Calculated properties

Compound  Symmetry  Method  Result
FeGa2Sn  P-4, No. 81  PET-OMat, harmonic, on a structure that the potential relaxed and DFT didn't  lowest optical phonon at Γ (negative if imaginary) by a learned potential -28 cm⁻¹; highest phonon at Γ without the LO shift by a learned potential 271 cm⁻¹; lowest phonon among the waves that double the cell (negative if imaginary) by a learned potential -58 cm⁻¹; most imaginary phonon (negative, or 0 if there is none) by a learned potential -58 cm⁻¹; top of the phonon spectrum by a learned potential 271 cm⁻¹
Cr2GeO5  I41/amd, No. 141  r²SCAN+U  computed band gap 3.0 eV
Mn6CrO7  P42/mmc, No. 131  r²SCAN+U  largest atomic moment 3.98 μB; magnetisation 0.00 T; lead of parallel spins over the best other order -200 meV per magnetic atom
KMgAs  P4/nmm, No. 129  HSE06, on r²SCAN+rVV10's cells  change in the HSE06 band gap for 1% of stretch in the plane -19 meV
Hf4CrGa3N  P-31m, No. 162  r2SCAN meta-GGA  volume 16 Å³ per atom
Fe9C  P63mc, No. 186  r²SCAN with spin-orbit coupling in second variation  orbital moment of the most magnetic atom in r2SCAN 0.051 μB
Ba7Ir2O12(O2)  C2, No. 5  r2SCAN meta-GGA  net magnetic moment 0.0 μB per atom
Ga6B  P-1, No. 2  r2SCAN meta-GGA  computed band gap 0.0 eV